Relaxed structures from a DFT study of SiHCl2 adsorbed on Si-terminated PtSi(011) (axes b < a < c) precovered with 15.8 Si per nm²

They can include metastable forms and reference structures, such as a clean host or a free molecule. Learned potentials proposed many of the starting structures, and made any amorphous part.

A slab (Cl2HPt48Si74), relaxed in rev-vdW-DF2 with the first 48 atoms held:
125
Lattice="13.2958 0 0 -5.9615 11.8844 0 0 0 27.5" pbc="T T F"
Si 6.135 1.099 6
Si 12.101 1.52 6
Si 1.321 4.07 6
Si 7.286 4.491 6
Si -3.494 7.041 6
Si 2.472 7.462 6
Si 4.988 10.012 6
Si -2.342 10.433 6
Pt 3.877 0.831 6.859
Pt 8.06 2.352 6.859
Pt -0.938 3.802 6.859
Pt 3.245 5.323 6.859
Pt 7.544 6.773 6.859
Pt -1.569 8.294 6.859
Pt 2.729 9.744 6.859
Pt 6.912 11.265 6.859
Pt 10.164 0.376 7.21
Pt 1.167 1.826 7.21
Pt 5.35 3.347 7.21
Pt 9.648 4.797 7.21
Pt 0.535 6.318 7.21
Pt 4.834 7.768 7.21
Pt -4.279 9.289 7.21
Pt 0.019 10.739 7.21
Si 7.906 0.108 8.069
Si 10.422 2.658 8.069
Si 3.091 3.079 8.069
Si 5.607 5.629 8.069
Si -1.723 6.051 8.069
Si 0.793 8.601 8.069
Si 6.758 9.022 8.069
Si -4.021 11.572 8.069
Si 4.608 0.151 9.099
Si 7.124 2.701 9.099
Si -0.206 3.122 9.099
Si 2.31 5.672 9.099
Si 8.275 6.093 9.099
Si -2.505 8.643 9.099
Si 3.461 9.065 9.099
Si 5.977 11.615 9.099
Pt 0.567 0.984 9.958
Pt 4.866 2.433 9.958
Pt 9.049 3.955 9.958
Pt 0.051 5.405 9.958
Pt 4.234 6.926 9.958
Pt 8.533 8.376 9.958
Pt -0.58 9.897 9.958
Pt 3.719 11.347 9.958
Pt 6.955 0.45 10.28
Pt 11.147 1.954 10.3
Pt 2.112 3.393 10.28
Pt 6.351 4.933 10.298
Pt -2.69 6.363 10.289
Pt 1.523 7.901 10.302
Pt 5.813 9.366 10.344
Pt -3.305 10.864 10.296
Si 2.906 1.282 11.114
Si 8.885 1.696 11.13
Si -1.914 4.245 11.126
Si 4.073 4.644 11.061
Si 6.562 7.222 11.14
Si -0.745 7.636 11.107
Si 1.757 10.204 11.119
Si 7.743 10.617 11.176
Si -0.377 1.282 12.201
Si 0.745 4.661 12.207
Si 9.268 7.582 12.182
Si -1.554 10.237 12.184
Si 4.38 10.53 12.206
Si 5.605 1.829 12.295
Si 8.044 4.239 12.273
Si 3.328 7.214 12.271
Pt 10.617 0.894 13.003
Pt 0.962 6.893 13.042
Pt -3.871 9.85 13.043
Pt 0.412 11.517 13.035
Pt 1.558 2.568 13.068
Pt 10.076 5.488 13.116
Pt 5.304 8.522 13.214
Pt 3.579 0.471 13.276
Pt -1.173 3.416 13.309
Pt 3.16 4.931 13.264
Pt 7.314 6.361 13.319
Pt -1.707 8.003 13.306
Pt 2.466 9.325 13.303
Pt 8.021 2.011 13.373
Pt 6.813 10.988 13.443
Pt 5.959 3.83 13.861
Si 7.619 8.654 14.124
Si 0.161 9.323 14.123
Si 3.806 2.752 14.212
Si 9.896 3.246 14.239
Si -0.971 5.77 14.173
Si 4.983 6.225 14.198
Si 2.703 11.628 14.199
Si 1.309 0.447 14.354
Si -0.405 11.863 15.341
Si 11.161 0.148 15.383
Si 1.098 6.446 15.546
Si -3.478 9.45 15.543
Si 0.985 2.682 15.594
Si 5.854 9.682 15.554
Si 11.938 2.377 15.678
Si 10.134 5.492 15.688
Si 2.067 8.654 15.714
Si 2.642 4.727 15.804
Si 8.02 6.538 15.791
Si -2.738 11.638 15.77
Si 6.025 2.407 15.922
Si -1.537 8.243 15.903
Si 8.325 1.875 16.024
Si 6.356 4.918 16.146
Si 4.433 6.239 16.502
Si 3.11 11.565 16.522
Si 3.679 2.688 16.633
Si 7.842 8.753 16.648
Si 0.156 9.826 16.567
Si -1.031 6.082 16.732
Si 10.045 3.371 16.755
Si 4.156 8.583 16.813
Si 1.975 1.156 17.231
Si 4.12 9.348 19.037
Cl 5.612 10.764 19.331
H 2.83 9.937 19.485
Cl 4.525 7.743 20.296

A slab (Cl2HPt48Si74), relaxed in rev-vdW-DF2 with the first 48 atoms held:
125
Lattice="13.2958 0 0 -5.9615 11.8844 0 0 0 27.5" pbc="T T F"
Si 6.135 1.099 6
Si 12.101 1.52 6
Si 1.321 4.07 6
Si 7.286 4.491 6
Si -3.494 7.041 6
Si 2.472 7.462 6
Si 4.988 10.012 6
Si -2.342 10.433 6
Pt 3.877 0.831 6.859
Pt 8.06 2.352 6.859
Pt -0.938 3.802 6.859
Pt 3.245 5.323 6.859
Pt 7.544 6.773 6.859
Pt -1.569 8.294 6.859
Pt 2.729 9.744 6.859
Pt 6.912 11.265 6.859
Pt 10.164 0.376 7.21
Pt 1.167 1.826 7.21
Pt 5.35 3.347 7.21
Pt 9.648 4.797 7.21
Pt 0.535 6.318 7.21
Pt 4.834 7.768 7.21
Pt -4.279 9.289 7.21
Pt 0.019 10.739 7.21
Si 7.906 0.108 8.069
Si 10.422 2.658 8.069
Si 3.091 3.079 8.069
Si 5.607 5.629 8.069
Si -1.723 6.051 8.069
Si 0.793 8.601 8.069
Si 6.758 9.022 8.069
Si -4.021 11.572 8.069
Si 4.608 0.151 9.099
Si 7.124 2.701 9.099
Si -0.206 3.122 9.099
Si 2.31 5.672 9.099
Si 8.275 6.093 9.099
Si -2.505 8.643 9.099
Si 3.461 9.065 9.099
Si 5.977 11.615 9.099
Pt 0.567 0.984 9.958
Pt 4.866 2.433 9.958
Pt 9.049 3.955 9.958
Pt 0.051 5.405 9.958
Pt 4.234 6.926 9.958
Pt 8.533 8.376 9.958
Pt -0.58 9.897 9.958
Pt 3.719 11.347 9.958
Pt 6.944 0.448 10.316
Pt 11.154 1.958 10.274
Pt 2.122 3.406 10.296
Pt 6.347 4.921 10.306
Pt -2.687 6.371 10.298
Pt 1.51 7.901 10.319
Pt -3.313 10.869 10.301
Pt 5.827 9.379 10.38
Si 2.905 1.283 11.081
Si 8.893 1.697 11.138
Si -1.909 4.247 11.115
Si 4.095 4.643 11.099
Si 6.577 7.223 11.12
Si -0.753 7.64 11.137
Si 1.754 10.207 11.105
Si 7.737 10.63 11.267
Si -0.362 1.239 12.227
Si 0.731 4.647 12.2
Si 3.29 7.203 12.208
Si 9.269 7.605 12.193
Si -1.527 10.223 12.204
Si 4.415 10.549 12.205
Si 5.612 1.755 12.262
Si 8.12 4.268 12.251
Pt 10.619 0.923 12.948
Pt -3.879 9.848 13.017
Pt 1.577 2.558 13.071
Pt 10.074 5.523 13.134
Pt 0.97 6.875 13.069
Pt 3.584 0.454 13.214
Pt 5.872 3.999 13.215
Pt 5.216 8.477 13.204
Pt 2.466 9.343 13.242
Pt 0.412 11.526 13.178
Pt -1.167 3.408 13.284
Pt 3.11 4.964 13.284
Pt 7.318 6.472 13.321
Pt 7.997 2.054 13.381
Pt -1.672 8.021 13.362
Pt 6.783 10.977 13.67
Si 3.902 2.75 14.088
Si 9.903 3.27 14.23
Si -0.964 5.742 14.184
Si 4.97 6.194 14.179
Si 7.601 8.722 14.23
Si 0.224 9.282 14.213
Si 2.718 11.667 14.16
Si 1.352 0.475 14.387
Si 11.218 0.256 15.364
Si -3.338 9.344 15.486
Si -0.305 11.66 15.536
Si 1.059 2.743 15.595
Si 1.2 6.406 15.551
Si 4.477 8.375 15.638
Si 11.987 2.46 15.683
Si 6.43 4.687 15.668
Si 10.125 5.483 15.705
Si -2.667 11.56 15.709
Si 2.812 4.755 15.836
Si 7.984 6.478 15.785
Si 2.129 8.618 15.756
Si 8.298 1.89 15.901
Si -1.427 8.138 15.981
Si 6.171 10.006 16.055
Si 3.845 2.642 16.454
Si 3.183 11.564 16.463
Si 4.706 6.186 16.602
Si 6.091 1.799 16.733
Si 10.029 3.351 16.745
Si -0.95 5.926 16.696
Si 8.061 8.657 16.721
Si 0.256 9.675 16.737
Si 2.106 1.157 17.147
Si 6.242 1.224 19
H 7.47 0.502 19.433
Cl 4.628 0.052 19.594
Cl 6.176 3.009 20.059

A slab (Cl2HPt48Si74), relaxed in rev-vdW-DF2 with the first 48 atoms held:
125
Lattice="13.2958 0 0 -5.9615 11.8844 0 0 0 27.5" pbc="T T F"
Si 6.135 1.099 6
Si 12.101 1.52 6
Si 1.321 4.07 6
Si 7.286 4.491 6
Si -3.494 7.041 6
Si 2.472 7.462 6
Si 4.988 10.012 6
Si -2.342 10.433 6
Pt 3.877 0.831 6.859
Pt 8.06 2.352 6.859
Pt -0.938 3.802 6.859
Pt 3.245 5.323 6.859
Pt 7.544 6.773 6.859
Pt -1.569 8.294 6.859
Pt 2.729 9.744 6.859
Pt 6.912 11.265 6.859
Pt 10.164 0.376 7.21
Pt 1.167 1.826 7.21
Pt 5.35 3.347 7.21
Pt 9.648 4.797 7.21
Pt 0.535 6.318 7.21
Pt 4.834 7.768 7.21
Pt -4.279 9.289 7.21
Pt 0.019 10.739 7.21
Si 7.906 0.108 8.069
Si 10.422 2.658 8.069
Si 3.091 3.079 8.069
Si 5.607 5.629 8.069
Si -1.723 6.051 8.069
Si 0.793 8.601 8.069
Si 6.758 9.022 8.069
Si -4.021 11.572 8.069
Si 4.608 0.151 9.099
Si 7.124 2.701 9.099
Si -0.206 3.122 9.099
Si 2.31 5.672 9.099
Si 8.275 6.093 9.099
Si -2.505 8.643 9.099
Si 3.461 9.065 9.099
Si 5.977 11.615 9.099
Pt 0.567 0.984 9.958
Pt 4.866 2.433 9.958
Pt 9.049 3.955 9.958
Pt 0.051 5.405 9.958
Pt 4.234 6.926 9.958
Pt 8.533 8.376 9.958
Pt -0.58 9.897 9.958
Pt 3.719 11.347 9.958
Pt 6.949 0.429 10.316
Pt 11.156 1.957 10.285
Pt 2.108 3.394 10.281
Pt 6.353 4.933 10.316
Pt -2.701 6.354 10.276
Pt 1.523 7.892 10.299
Pt -3.317 10.868 10.296
Pt 5.828 9.368 10.37
Si -0.745 7.627 11.042
Si 2.904 1.283 11.106
Si 8.894 1.697 11.111
Si -1.913 4.247 11.129
Si 4.077 4.645 11.053
Si 1.772 10.191 11.139
Si 6.58 7.217 11.173
Si 7.733 10.639 11.248
Si -0.358 1.277 12.225
Si 0.755 4.684 12.21
Si 3.296 7.216 12.211
Si 9.235 7.622 12.197
Si -1.548 10.242 12.19
Si 4.437 10.572 12.217
Si 5.604 1.79 12.268
Si 8.037 4.307 12.254
Pt 10.634 0.961 13.002
Pt -3.864 9.902 13.039
Pt 1.565 2.587 13.084
Pt 10.033 5.486 13.125
Pt 1.015 6.934 13.084
Pt -1.744 7.933 13.17
Pt 5.216 8.457 13.155
Pt 0.397 11.507 13.157
Pt 3.591 0.504 13.274
Pt 8 2.049 13.325
Pt -1.151 3.45 13.309
Pt 3.166 4.963 13.257
Pt 7.327 6.478 13.426
Pt 2.479 9.39 13.352
Pt 6.778 10.994 13.637
Pt 5.946 3.868 13.66
Si 0.164 9.218 14.074
Si 2.733 11.709 14.114
Si 3.812 2.773 14.197
Si 9.911 3.272 14.221
Si -0.951 5.803 14.186
Si 4.964 6.192 14.232
Si 7.63 8.773 14.25
Si 1.37 0.483 14.396
Si 5.706 0.149 15.439
Si 11.37 0.284 15.419
Si -3.335 9.594 15.504
Si 1.093 2.817 15.61
Si 1.1 6.548 15.631
Si 4.418 8.457 15.568
Si -1.264 2.541 15.701
Si 10.275 5.617 15.706
Si -1.353 8.446 15.719
Si 6.06 2.588 15.832
Si 2.743 4.895 15.773
Si 8.174 6.664 15.823
Si 2.073 8.734 15.83
Si -2.583 11.769 15.821
Si 8.38 2.215 15.995
Si 6.441 5.083 15.954
Si 6.181 9.998 16.048
Si 9.184 0.064 16.412
Si 3.763 2.866 16.623
Si 4.543 6.344 16.663
Si 10.171 3.543 16.822
Si -0.989 6.377 16.797
Si 8.134 8.817 16.812
Si 1.278 10.715 16.829
Si 2.097 1.293 17.254
Si 0.52 10.783 19.039
Cl -1.293 9.787 19.215
Cl 6.138 0.911 19.427
H 1.41 10.27 20.116

A slab (Cl2HPt48Si74), relaxed in rev-vdW-DF2 with the first 48 atoms held:
125
Lattice="13.2958 0 0 -5.9615 11.8844 0 0 0 27.5" pbc="T T F"
Si 6.135 1.099 6
Si 12.101 1.52 6
Si 1.321 4.07 6
Si 7.286 4.491 6
Si -3.494 7.041 6
Si 2.472 7.462 6
Si 4.988 10.012 6
Si -2.342 10.433 6
Pt 3.877 0.831 6.859
Pt 8.06 2.352 6.859
Pt -0.938 3.802 6.859
Pt 3.245 5.323 6.859
Pt 7.544 6.773 6.859
Pt -1.569 8.294 6.859
Pt 2.729 9.744 6.859
Pt 6.912 11.265 6.859
Pt 10.164 0.376 7.21
Pt 1.167 1.826 7.21
Pt 5.35 3.347 7.21
Pt 9.648 4.797 7.21
Pt 0.535 6.318 7.21
Pt 4.834 7.768 7.21
Pt -4.279 9.289 7.21
Pt 0.019 10.739 7.21
Si 7.906 0.108 8.069
Si 10.422 2.658 8.069
Si 3.091 3.079 8.069
Si 5.607 5.629 8.069
Si -1.723 6.051 8.069
Si 0.793 8.601 8.069
Si 6.758 9.022 8.069
Si -4.021 11.572 8.069
Si 4.608 0.151 9.099
Si 7.124 2.701 9.099
Si -0.206 3.122 9.099
Si 2.31 5.672 9.099
Si 8.275 6.093 9.099
Si -2.505 8.643 9.099
Si 3.461 9.065 9.099
Si 5.977 11.615 9.099
Pt 0.567 0.984 9.958
Pt 4.866 2.433 9.958
Pt 9.049 3.955 9.958
Pt 0.051 5.405 9.958
Pt 4.234 6.926 9.958
Pt 8.533 8.376 9.958
Pt -0.58 9.897 9.958
Pt 3.719 11.347 9.958
Pt 6.96 0.452 10.309
Pt 11.158 1.954 10.27
Pt 2.122 3.414 10.309
Pt 6.35 4.931 10.27
Pt -2.672 6.377 10.331
Pt 1.505 7.904 10.306
Pt -3.311 10.864 10.276
Pt 5.823 9.38 10.382
Si 2.888 1.283 11.056
Si -1.909 4.245 11.13
Si 4.097 4.657 11.114
Si 6.584 7.225 11.125
Si 1.775 10.197 11.109
Si 8.897 1.7 11.164
Si -0.751 7.641 11.189
Si 7.738 10.626 11.257
Si 5.557 1.72 12.212
Si 0.716 4.635 12.211
Si 3.286 7.223 12.21
Si 9.307 7.552 12.201
Si -1.534 10.174 12.195
Si 4.435 10.552 12.228
Si -0.34 1.249 12.257
Si 8.141 4.242 12.275
Pt 10.607 0.953 12.95
Pt 5.81 4.052 13.036
Pt 0.937 6.892 13.025
Pt -3.878 9.829 12.954
Pt 1.59 2.568 13.139
Pt 0.41 11.435 13.057
Pt 3.598 0.431 13.162
Pt 10.097 5.479 13.243
Pt 5.245 8.464 13.22
Pt -1.173 3.399 13.311
Pt 3.077 5.002 13.301
Pt 7.346 6.449 13.32
Pt 2.504 9.357 13.271
Pt 7.802 2.011 13.393
Pt -1.685 8.032 13.471
Pt 6.819 10.971 13.657
Si 3.917 2.758 14.023
Si 9.826 3.121 14.192
Si -0.935 5.726 14.236
Si 4.984 6.184 14.181
Si 7.64 8.71 14.211
Si 2.721 11.724 14.157
Si 0.262 9.29 14.264
Si 1.435 0.43 14.398
Si 11.349 0.307 15.329
Si -3.17 9.301 15.421
Si 1.347 6.344 15.471
Si -0.098 11.628 15.521
Si 6.538 4.728 15.613
Si -2.465 11.526 15.626
Si 6.68 2.068 15.68
Si -1.069 2.483 15.658
Si 4.609 8.336 15.7
Si 2.262 8.571 15.727
Si 1.32 2.615 15.769
Si 10.253 5.485 15.823
Si 8.118 6.479 15.779
Si 2.894 4.632 15.871
Si -1.29 8.121 16.104
Si 6.269 10.02 16.075
Si 4.322 2.597 16.333
Si 3.344 11.409 16.421
Si 10.168 3.251 16.542
Si 4.783 6.108 16.621
Si -0.783 5.893 16.727
Si 8.197 8.67 16.659
Si 0.437 9.657 16.77
Si 8.521 1.669 17.124
Si 2.598 1.157 17.213
Si 7.868 2.025 19.339
Cl 7.083 3.955 19.386
H 6.807 1.123 19.871
Cl 9.472 1.928 20.641

A slab (Cl2HPt48Si74), relaxed in rev-vdW-DF2 with the first 48 atoms held:
125
Lattice="13.2958 0 0 -5.9615 11.8844 0 0 0 27.5" pbc="T T F"
Si 6.135 1.099 6
Si 12.101 1.52 6
Si 1.321 4.07 6
Si 7.286 4.491 6
Si -3.494 7.041 6
Si 2.472 7.462 6
Si 4.988 10.012 6
Si -2.342 10.433 6
Pt 3.877 0.831 6.859
Pt 8.06 2.352 6.859
Pt -0.938 3.802 6.859
Pt 3.245 5.323 6.859
Pt 7.544 6.773 6.859
Pt -1.569 8.294 6.859
Pt 2.729 9.744 6.859
Pt 6.912 11.265 6.859
Pt 10.164 0.376 7.21
Pt 1.167 1.826 7.21
Pt 5.35 3.347 7.21
Pt 9.648 4.797 7.21
Pt 0.535 6.318 7.21
Pt 4.834 7.768 7.21
Pt -4.279 9.289 7.21
Pt 0.019 10.739 7.21
Si 7.906 0.108 8.069
Si 10.422 2.658 8.069
Si 3.091 3.079 8.069
Si 5.607 5.629 8.069
Si -1.723 6.051 8.069
Si 0.793 8.601 8.069
Si 6.758 9.022 8.069
Si -4.021 11.572 8.069
Si 4.608 0.151 9.099
Si 7.124 2.701 9.099
Si -0.206 3.122 9.099
Si 2.31 5.672 9.099
Si 8.275 6.093 9.099
Si -2.505 8.643 9.099
Si 3.461 9.065 9.099
Si 5.977 11.615 9.099
Pt 0.567 0.984 9.958
Pt 4.866 2.433 9.958
Pt 9.049 3.955 9.958
Pt 0.051 5.405 9.958
Pt 4.234 6.926 9.958
Pt 8.533 8.376 9.958
Pt -0.58 9.897 9.958
Pt 3.719 11.347 9.958
Pt 6.957 0.45 10.281
Pt 11.153 1.954 10.281
Pt 2.112 3.396 10.289
Pt 6.353 4.935 10.297
Pt -2.691 6.37 10.298
Pt 1.517 7.899 10.308
Pt 5.823 9.383 10.315
Pt -3.314 10.865 10.3
Si 2.905 1.281 11.101
Si 8.892 1.694 11.127
Si -1.914 4.246 11.112
Si 4.082 4.64 11.062
Si -0.753 7.642 11.123
Si 1.764 10.204 11.118
Si 6.569 7.225 11.155
Si 7.729 10.623 11.224
Si -0.387 1.244 12.219
Si 0.742 4.652 12.209
Si 3.293 7.177 12.237
Si 9.253 7.593 12.194
Si -1.568 10.235 12.188
Si 4.402 10.51 12.221
Si 5.605 1.818 12.292
Si 8.036 4.255 12.274
Pt 10.607 0.903 12.972
Pt 0.953 6.897 13.04
Pt 5.284 8.402 13.032
Pt -3.92 9.857 13.038
Pt 0.418 11.509 13.034
Pt 1.538 2.543 13.082
Pt 10.074 5.498 13.126
Pt 3.577 0.468 13.254
Pt -1.182 3.423 13.292
Pt 3.151 4.906 13.26
Pt -1.726 8.021 13.323
Pt 2.486 9.319 13.296
Pt 8.026 2.013 13.369
Pt 7.343 6.38 13.367
Pt 6.728 10.938 13.584
Pt 5.964 3.83 13.832
Si 0.185 9.31 14.123
Si 3.809 2.737 14.208
Si 9.898 3.256 14.234
Si -0.964 5.774 14.172
Si 4.977 6.21 14.169
Si 7.542 8.69 14.217
Si 2.723 11.625 14.182
Si 1.313 0.421 14.367
Si -0.35 11.859 15.35
Si 11.218 0.23 15.411
Si 1.16 6.461 15.53
Si -3.373 9.412 15.492
Si 1.034 2.692 15.613
Si 11.978 2.452 15.674
Si 10.166 5.519 15.691
Si 2.165 8.664 15.692
Si -2.681 11.616 15.739
Si 2.677 4.722 15.816
Si 8.057 6.559 15.811
Si 6.062 2.413 15.907
Si -1.433 8.244 15.948
Si 8.363 1.89 16.018
Si 6.146 9.941 15.958
Si 6.386 4.935 16.108
Si 4.471 6.273 16.463
Si 3.16 11.579 16.504
Si 3.714 2.676 16.628
Si 0.263 9.83 16.571
Si -0.965 6.048 16.716
Si 4.293 8.642 16.734
Si 10.068 3.402 16.755
Si 8.058 8.738 16.763
Si 2.011 1.112 17.209
Si 4.068 8.9 19.053
Cl 2.355 7.829 19.553
H 3.931 10.25 19.661
Cl 5.706 8 19.965

A slab (Pt48Si73), relaxed in rev-vdW-DF2 with the first 48 atoms held:
121
Lattice="13.2958 0 0 -5.9615 11.8844 0 0 0 27.5" pbc="T T F"
Si 6.135 1.099 6
Si 12.101 1.52 6
Si 1.321 4.07 6
Si 7.286 4.491 6
Si -3.494 7.041 6
Si 2.472 7.462 6
Si 4.988 10.012 6
Si -2.342 10.433 6
Pt 3.877 0.831 6.859
Pt 8.06 2.352 6.859
Pt -0.938 3.802 6.859
Pt 3.245 5.323 6.859
Pt 7.544 6.773 6.859
Pt -1.569 8.294 6.859
Pt 2.729 9.744 6.859
Pt 6.912 11.265 6.859
Pt 10.164 0.376 7.21
Pt 1.167 1.826 7.21
Pt 5.35 3.347 7.21
Pt 9.648 4.797 7.21
Pt 0.535 6.318 7.21
Pt 4.834 7.768 7.21
Pt -4.279 9.289 7.21
Pt 0.019 10.739 7.21
Si 7.906 0.108 8.069
Si 10.422 2.658 8.069
Si 3.091 3.079 8.069
Si 5.607 5.629 8.069
Si -1.723 6.051 8.069
Si 0.793 8.601 8.069
Si 6.758 9.022 8.069
Si -4.021 11.572 8.069
Si 4.608 0.151 9.099
Si 7.124 2.701 9.099
Si -0.206 3.122 9.099
Si 2.31 5.672 9.099
Si 8.275 6.093 9.099
Si -2.505 8.643 9.099
Si 3.461 9.065 9.099
Si 5.977 11.615 9.099
Pt 0.567 0.984 9.958
Pt 4.866 2.433 9.958
Pt 9.049 3.955 9.958
Pt 0.051 5.405 9.958
Pt 4.234 6.926 9.958
Pt 8.533 8.376 9.958
Pt -0.58 9.897 9.958
Pt 3.719 11.347 9.958
Pt 6.963 0.451 10.313
Pt 11.152 1.949 10.281
Pt 2.12 3.414 10.306
Pt 6.347 4.929 10.274
Pt -2.67 6.378 10.328
Pt 1.505 7.904 10.309
Pt -3.31 10.865 10.276
Pt 5.821 9.381 10.381
Si 2.888 1.283 11.055
Si -1.91 4.246 11.132
Si 4.096 4.655 11.105
Si 6.583 7.226 11.121
Si 1.769 10.198 11.12
Si 8.893 1.705 11.154
Si -0.749 7.641 11.189
Si 7.739 10.627 11.254
Si 5.559 1.725 12.215
Si 0.718 4.64 12.212
Si 3.283 7.225 12.208
Si 9.312 7.556 12.198
Si -1.524 10.18 12.198
Si 4.434 10.562 12.23
Si -0.349 1.253 12.257
Si 8.143 4.251 12.272
Pt 10.594 0.967 12.979
Pt 0.944 6.892 13.036
Pt -3.872 9.833 12.954
Pt 1.592 2.567 13.128
Pt 5.819 4.054 13.059
Pt 0.416 11.444 13.076
Pt 3.598 0.433 13.162
Pt 5.243 8.467 13.216
Pt -1.167 3.408 13.31
Pt 3.085 4.995 13.289
Pt 10.092 5.486 13.251
Pt 7.348 6.459 13.316
Pt 2.506 9.353 13.277
Pt 7.809 2.02 13.364
Pt -1.683 8.032 13.467
Pt 6.816 10.972 13.647
Si 3.917 2.754 14.026
Si 9.831 3.131 14.208
Si -0.936 5.731 14.241
Si 4.979 6.189 14.176
Si 7.646 8.714 14.205
Si 2.709 11.729 14.164
Si 0.264 9.287 14.262
Si 1.429 0.435 14.392
Si 11.354 0.3 15.342
Si -3.177 9.305 15.419
Si 1.33 6.352 15.491
Si -0.109 11.64 15.523
Si 6.536 4.733 15.597
Si -2.475 11.529 15.624
Si 6.65 2.076 15.713
Si -1.069 2.484 15.659
Si 4.599 8.338 15.692
Si 2.254 8.579 15.741
Si 1.313 2.626 15.753
Si 10.259 5.458 15.837
Si 8.134 6.471 15.76
Si 2.886 4.642 15.855
Si -1.291 8.137 16.097
Si 6.276 10.009 16.051
Si 4.286 2.6 16.345
Si 3.351 11.406 16.411
Si 10.174 3.232 16.569
Si 4.778 6.111 16.611
Si -0.797 5.917 16.741
Si 8.197 8.659 16.657
Si 0.43 9.675 16.773
Si 8.508 1.635 17.11
Si 2.56 1.148 17.205
